Within PBE0-D3(BJ)//ωB97X-D3(BJ), Al(SiH3)Cl⁻ formation by electron attachment to gas-phase Al(SiH3)Cl2 with loss of a neutral chlorine atom (remark: not checked against measurements) is found to have a reaction threshold energy from thermochemistry at 0 K of 3.08 eV.

Within B2GP-PLYP-D3(BJ)//ωB97X-D3(BJ), the gas-phase dissociative ionization e⁻ + ZrF4(NMe3) → ZrF3(NMe3)⁺ + F + 2 e⁻ (remark: not checked against measurements) is found to have a reaction threshold energy from thermochemistry at 0 K of 12.26 eV.